Calculated properties

* gaseous RuH4, name: ruthenium tetrahydride: G0W0@ωB97X-D3(BJ)//ωB97X-D3(BJ) (remark: not checked against measurements) binding energy of occupied level 1 (counted from the highest, with levels of like energy grouped) 8.8 eV, binding energy of occupied level 2 (counted from the highest, with levels of like energy grouped) 10.7 eV, binding energy of occupied level 3 (counted from the highest, with levels of like energy grouped) 11.9 eV, binding energy of occupied level 4 (counted from the highest, with levels of like energy grouped) 12.8 eV
* gaseous Se(NH2)(NHtBu), name: amido(tert-butylamido)selenium: G0W0@ωB97X-D3(BJ)//ωB97X-D3(BJ) binding energy of occupied level 1 (counted from the highest, with levels of like energy grouped) 8.5 eV, binding energy of occupied level 2 (counted from the highest, with levels of like energy grouped) 9.1 eV, binding energy of occupied level 3 (counted from the highest, with levels of like energy grouped) 10.2 eV, binding energy of occupied level 4 (counted from the highest, with levels of like energy grouped) 11.9 eV, binding energy of occupied level 5 (counted from the highest, with levels of like energy grouped) 12.2 eV, binding energy of occupied level 6 (counted from the highest, with levels of like energy grouped) 12.6 eV
* gaseous Ti(NEtMe)3, name: tris(ethylmethylamido)titanium: G0W0@ωB97X-D3(BJ)//ωB97X-D3(BJ) (remark: not checked against measurements) binding energy of occupied level 1 (counted from the highest, with levels of like energy grouped) 6.3 eV, binding energy of occupied level 2 (counted from the highest, with levels of like energy grouped) 7.8 eV, binding energy of occupied level 3 (counted from the highest, with levels of like energy grouped) 8.1 eV, binding energy of occupied level 4 (counted from the highest, with levels of like energy grouped) 10.6 eV, binding energy of occupied level 5 (counted from the highest, with levels of like energy grouped) 11.0 eV, binding energy of occupied level 6 (counted from the highest, with levels of like energy grouped) 12.2 eV
* gaseous YCl2(NiPr2), name: dichloro(diisopropylamido)yttrium: G0W0@ωB97X-D3(BJ)//ωB97X-D3(BJ) (remark: not checked against measurements) binding energy of occupied level 1 (counted from the highest, with levels of like energy grouped) 8.3 eV, binding energy of occupied level 2 (counted from the highest, with levels of like energy grouped) 10.3 eV, binding energy of occupied level 3 (counted from the highest, with levels of like energy grouped) 11.0 eV, binding energy of occupied level 4 (counted from the highest, with levels of like energy grouped) 11.1 eV, binding energy of occupied level 5 (counted from the highest, with levels of like energy grouped) 11.2 eV, binding energy of occupied level 6 (counted from the highest, with levels of like energy grouped) 11.5 eV
* gaseous BMe(OMe), name: methoxo(methyl)boron: G0W0@ωB97X-D3(BJ)//ωB97X-D3(BJ) (remark: not checked against measurements) binding energy of occupied level 1 (counted from the highest, with levels of like energy grouped) 7.6 eV, binding energy of occupied level 2 (counted from the highest, with levels of like energy grouped) 12.1 eV, binding energy of occupied level 3 (counted from the highest, with levels of like energy grouped) 12.7 eV, binding energy of occupied level 4 (counted from the highest, with levels of like energy grouped) 12.9 eV, binding energy of occupied level 5 (counted from the highest, with levels of like energy grouped) 13.0 eV, binding energy of occupied level 6 (counted from the highest, with levels of like energy grouped) 13.4 eV
* gaseous TiCl4(PH3), name: tetrachloro(phosphine)titanium: G0W0@ωB97X-D3(BJ)//ωB97X-D3(BJ) (remark: not checked against measurements) binding energy of occupied level 1 (counted from the highest, with levels of like energy grouped) 10.4 eV, binding energy of occupied level 2 (counted from the highest, with levels of like energy grouped) 11.2 eV, binding energy of occupied level 3 (counted from the highest, with levels of like energy grouped) 11.6 eV, binding energy of occupied level 4 (counted from the highest, with levels of like energy grouped) 12.4 eV, binding energy of occupied level 5 (counted from the highest, with levels of like energy grouped) 12.8 eV, binding energy of occupied level 6 (counted from the highest, with levels of like energy grouped) 13.1 eV
* gaseous AlMe(NH2), name: amido(methyl)aluminium: G0W0@ωB97X-D3(BJ)//ωB97X-D3(BJ) (remark: not checked against measurements) binding energy of occupied level 1 (counted from the highest, with levels of like energy grouped) 7.6 eV, binding energy of occupied level 2 (counted from the highest, with levels of like energy grouped) 9.9 eV, binding energy of occupied level 3 (counted from the highest, with levels of like energy grouped) 10.9 eV, binding energy of occupied level 4 (counted from the highest, with levels of like energy grouped) 11.4 eV, binding energy of occupied level 5 (counted from the highest, with levels of like energy grouped) 13.9 eV, binding energy of occupied level 6 (counted from the highest, with levels of like energy grouped) 14.5 eV
* gaseous FeBr2(CO), name: dibromo(carbonyl)iron: G0W0@ωB97X-D3(BJ)//ωB97X-D3(BJ) (remark: not checked against measurements) binding energy of occupied level 1 (counted from the highest, with levels of like energy grouped) 10.1 eV, binding energy of occupied level 2 (counted from the highest, with levels of like energy grouped) 10.2 eV, binding energy of occupied level 3 (counted from the highest, with levels of like energy grouped) 10.3 eV, binding energy of occupied level 4 (counted from the highest, with levels of like energy grouped) 10.6 eV, binding energy of occupied level 5 (counted from the highest, with levels of like energy grouped) 10.7 eV, binding energy of occupied level 6 (counted from the highest, with levels of like energy grouped) 10.9 eV
* gaseous GeF4(NCMe), name: (acetonitrile)tetrafluorogermanium: G0W0@ωB97X-D3(BJ)//ωB97X-D3(BJ) binding energy of occupied level 1 (counted from the highest, with levels of like energy grouped) 14.0 eV, binding energy of occupied level 2 (counted from the highest, with levels of like energy grouped) 14.3 eV, binding energy of occupied level 3 (counted from the highest, with levels of like energy grouped) 14.4 eV, binding energy of occupied level 4 (counted from the highest, with levels of like energy grouped) 15.0 eV, binding energy of occupied level 5 (counted from the highest, with levels of like energy grouped) 15.3 eV, binding energy of occupied level 6 (counted from the highest, with levels of like energy grouped) 15.6 eV
* gaseous InO, name: indium monoxide: G0W0@ωB97X-D3(BJ)//ωB97X-D3(BJ) (remark: not checked against measurements) binding energy of occupied level 1 (counted from the highest, with levels of like energy grouped) 9.1 eV, binding energy of occupied level 2 (counted from the highest, with levels of like energy grouped) 9.5 eV, binding energy of occupied level 3 (counted from the highest, with levels of like energy grouped) 10.1 eV, binding energy of occupied level 4 (counted from the highest, with levels of like energy grouped) 11.0 eV, binding energy of occupied level 5 (counted from the highest, with levels of like energy grouped) 12.6 eV, binding energy of occupied level 6 (counted from the highest, with levels of like energy grouped) 12.9 eV
* gaseous CuCl(CNMe), name: chloro(methyl isocyanide)copper: G0W0@ωB97X-D3(BJ)//ωB97X-D3(BJ) (remark: not checked against measurements) binding energy of occupied level 1 (counted from the highest, with levels of like energy grouped) 9.2 eV, binding energy of occupied level 2 (counted from the highest, with levels of like energy grouped) 9.2 eV, binding energy of occupied level 3 (counted from the highest, with levels of like energy grouped) 10.2 eV, binding energy of occupied level 4 (counted from the highest, with levels of like energy grouped) 10.7 eV, binding energy of occupied level 5 (counted from the highest, with levels of like energy grouped) 11.1 eV, binding energy of occupied level 6 (counted from the highest, with levels of like energy grouped) 14.2 eV
* gaseous NiCl2(NHMe2), name: dichloro(dimethylamine)nickel: G0W0@ωB97X-D3(BJ)//ωB97X-D3(BJ) (remark: not checked against measurements) binding energy of occupied level 1 (counted from the highest, with levels of like energy grouped) 10.1 eV, binding energy of occupied level 2 (counted from the highest, with levels of like energy grouped) 10.2 eV, binding energy of occupied level 3 (counted from the highest, with levels of like energy grouped) 10.5 eV, binding energy of occupied level 4 (counted from the highest, with levels of like energy grouped) 10.7 eV, binding energy of occupied level 5 (counted from the highest, with levels of like energy grouped) 10.9 eV, binding energy of occupied level 6 (counted from the highest, with levels of like energy grouped) 11.1 eV
* gaseous HfFCl2, name: dichlorofluorohafnium: G0W0@ωB97X-D3(BJ)//ωB97X-D3(BJ) (remark: not checked against measurements) binding energy of occupied level 1 (counted from the highest, with levels of like energy grouped) 8.1 eV, binding energy of occupied level 2 (counted from the highest, with levels of like energy grouped) 12.4 eV, binding energy of occupied level 3 (counted from the highest, with levels of like energy grouped) 12.6 eV, binding energy of occupied level 4 (counted from the highest, with levels of like energy grouped) 13.2 eV, binding energy of occupied level 5 (counted from the highest, with levels of like energy grouped) 13.9 eV, binding energy of occupied level 6 (counted from the highest, with levels of like energy grouped) 15.5 eV
* gaseous TaCl3(NEtMe), name: trichloro(ethylmethylamido)tantalum: G0W0@ωB97X-D3(BJ)//ωB97X-D3(BJ) (remark: not checked against measurements) binding energy of occupied level 1 (counted from the highest, with levels of like energy grouped) 6.9 eV, binding energy of occupied level 2 (counted from the highest, with levels of like energy grouped) 9.6 eV, binding energy of occupied level 3 (counted from the highest, with levels of like energy grouped) 11.4 eV, binding energy of occupied level 4 (counted from the highest, with levels of like energy grouped) 11.6 eV, binding energy of occupied level 5 (counted from the highest, with levels of like energy grouped) 11.9 eV, binding energy of occupied level 6 (counted from the highest, with levels of like energy grouped) 12.3 eV
* gaseous ZrH2, name: zirconium dihydride: G0W0@ωB97X-D3(BJ)//ωB97X-D3(BJ) (remark: not checked against measurements) binding energy of occupied level 1 (counted from the highest, with levels of like energy grouped) 7.1 eV, binding energy of occupied level 2 (counted from the highest, with levels of like energy grouped) 7.3 eV, binding energy of occupied level 3 (counted from the highest, with levels of like energy grouped) 9.8 eV, binding energy of occupied level 4 (counted from the highest, with levels of like energy grouped) 10.6 eV, binding energy of occupied level 5 (counted from the highest, with levels of like energy grouped) 10.7 eV, binding energy of occupied level 6 (counted from the highest, with levels of like energy grouped) 36.2 eV
* gaseous Hf(NMe2)3, name: tris(dimethylamido)hafnium: G0W0@ωB97X-D3(BJ)//ωB97X-D3(BJ) (remark: not checked against measurements) binding energy of occupied level 1 (counted from the highest, with levels of like energy grouped) 5.5 eV, binding energy of occupied level 2 (counted from the highest, with levels of like energy grouped) 8.1 eV, binding energy of occupied level 3 (counted from the highest, with levels of like energy grouped) 8.4 eV, binding energy of occupied level 4 (counted from the highest, with levels of like energy grouped) 11.0 eV, binding energy of occupied level 5 (counted from the highest, with levels of like energy grouped) 11.3 eV, binding energy of occupied level 6 (counted from the highest, with levels of like energy grouped) 13.0 eV
* gaseous InH(NH2), name: amidohydridoindium: G0W0@ωB97X-D3(BJ)//ωB97X-D3(BJ) (remark: not checked against measurements) binding energy of occupied level 1 (counted from the highest, with levels of like energy grouped) 7.8 eV, binding energy of occupied level 2 (counted from the highest, with levels of like energy grouped) 9.3 eV, binding energy of occupied level 3 (counted from the highest, with levels of like energy grouped) 10.9 eV, binding energy of occupied level 4 (counted from the highest, with levels of like energy grouped) 11.6 eV, binding energy of occupied level 5 (counted from the highest, with levels of like energy grouped) 13.8 eV, binding energy of occupied level 6 (counted from the highest, with levels of like energy grouped) 14.4 eV
* gaseous SH, name: sulfanyl radical: G0W0@ωB97X-D3(BJ)//ωB97X-D3(BJ) (remark: not checked against measurements) binding energy of occupied level 1 (counted from the highest, with levels of like energy grouped) 10.3 eV, binding energy of occupied level 2 (counted from the highest, with levels of like energy grouped) 10.8 eV, binding energy of occupied level 3 (counted from the highest, with levels of like energy grouped) 12.2 eV, binding energy of occupied level 4 (counted from the highest, with levels of like energy grouped) 14.3 eV, binding energy of occupied level 5 (counted from the highest, with levels of like energy grouped) 14.8 eV, binding energy of occupied level 6 (counted from the highest, with levels of like energy grouped) 22.3 eV
* gaseous GeF(hmds), name: (bis(trimethylsilyl)amido)fluorogermanium: G0W0@ωB97X-D3(BJ)//ωB97X-D3(BJ) binding energy of occupied level 1 (counted from the highest, with levels of like energy grouped) 9.6 eV, binding energy of occupied level 2 (counted from the highest, with levels of like energy grouped) 9.6 eV, binding energy of occupied level 3 (counted from the highest, with levels of like energy grouped) 10.7 eV, binding energy of occupied level 4 (counted from the highest, with levels of like energy grouped) 11.0 eV, binding energy of occupied level 5 (counted from the highest, with levels of like energy grouped) 11.7 eV, binding energy of occupied level 6 (counted from the highest, with levels of like energy grouped) 11.9 eV
* gaseous InCl2, name: indium dichloride: G0W0@ωB97X-D3(BJ)//ωB97X-D3(BJ) (remark: not checked against measurements) binding energy of occupied level 1 (counted from the highest, with levels of like energy grouped) 9.2 eV, binding energy of occupied level 2 (counted from the highest, with levels of like energy grouped) 11.6 eV, binding energy of occupied level 3 (counted from the highest, with levels of like energy grouped) 11.9 eV, binding energy of occupied level 4 (counted from the highest, with levels of like energy grouped) 12.2 eV, binding energy of occupied level 5 (counted from the highest, with levels of like energy grouped) 12.8 eV, binding energy of occupied level 6 (counted from the highest, with levels of like energy grouped) 14.2 eV
* gaseous OsOF2, name: difluorooxoosmium: G0W0@ωB97X-D3(BJ)//ωB97X-D3(BJ) (remark: not checked against measurements) binding energy of occupied level 1 (counted from the highest, with levels of like energy grouped) 9.9 eV, binding energy of occupied level 2 (counted from the highest, with levels of like energy grouped) 10.1 eV, binding energy of occupied level 3 (counted from the highest, with levels of like energy grouped) 14.8 eV, binding energy of occupied level 4 (counted from the highest, with levels of like energy grouped) 15.2 eV, binding energy of occupied level 5 (counted from the highest, with levels of like energy grouped) 15.4 eV, binding energy of occupied level 6 (counted from the highest, with levels of like energy grouped) 16.1 eV
* gaseous WCl5(AsH3), name: (arsine)pentachlorotungsten: G0W0@ωB97X-D3(BJ)//ωB97X-D3(BJ) (remark: not checked against measurements) binding energy of occupied level 1 (counted from the highest, with levels of like energy grouped) 8.4 eV, binding energy of occupied level 2 (counted from the highest, with levels of like energy grouped) 10.7 eV, binding energy of occupied level 3 (counted from the highest, with levels of like energy grouped) 10.7 eV, binding energy of occupied level 4 (counted from the highest, with levels of like energy grouped) 11.2 eV, binding energy of occupied level 5 (counted from the highest, with levels of like energy grouped) 11.4 eV, binding energy of occupied level 6 (counted from the highest, with levels of like energy grouped) 11.5 eV
* gaseous OsO2Cl, name: chlorodioxoosmium: G0W0@ωB97X-D3(BJ)//ωB97X-D3(BJ) (remark: not checked against measurements) binding energy of occupied level 1 (counted from the highest, with levels of like energy grouped) 10.1 eV, binding energy of occupied level 2 (counted from the highest, with levels of like energy grouped) 10.3 eV, binding energy of occupied level 3 (counted from the highest, with levels of like energy grouped) 10.7 eV, binding energy of occupied level 4 (counted from the highest, with levels of like energy grouped) 12.8 eV, binding energy of occupied level 5 (counted from the highest, with levels of like energy grouped) 12.8 eV, binding energy of occupied level 6 (counted from the highest, with levels of like energy grouped) 13.1 eV
* gaseous BCl2(SMe), name: dichloro(methanethiolato)borane: G0W0@ωB97X-D3(BJ)//ωB97X-D3(BJ) binding energy of occupied level 1 (counted from the highest, with levels of like energy grouped) 10.1 eV, binding energy of occupied level 2 (counted from the highest, with levels of like energy grouped) 11.6 eV, binding energy of occupied level 3 (counted from the highest, with levels of like energy grouped) 12.1 eV, binding energy of occupied level 4 (counted from the highest, with levels of like energy grouped) 12.6 eV, binding energy of occupied level 5 (counted from the highest, with levels of like energy grouped) 13.5 eV, binding energy of occupied level 6 (counted from the highest, with levels of like energy grouped) 14.0 eV
* gaseous Mo(CO)4(PF3), name: tetracarbonyl(trifluorophosphine)molybdenum: G0W0@ωB97X-D3(BJ)//ωB97X-D3(BJ) (remark: not checked against measurements) binding energy of occupied level 1 (counted from the highest, with levels of like energy grouped) 8.4 eV, binding energy of occupied level 2 (counted from the highest, with levels of like energy grouped) 8.5 eV, binding energy of occupied level 3 (counted from the highest, with levels of like energy grouped) 12.5 eV, binding energy of occupied level 4 (counted from the highest, with levels of like energy grouped) 14.0 eV, binding energy of occupied level 5 (counted from the highest, with levels of like energy grouped) 14.6 eV, binding energy of occupied level 6 (counted from the highest, with levels of like energy grouped) 15.2 eV
* gaseous GaBr3(NCMe), name: (acetonitrile)tribromogallium: G0W0@ωB97X-D3(BJ)//ωB97X-D3(BJ) binding energy of occupied level 1 (counted from the highest, with levels of like energy grouped) 9.9 eV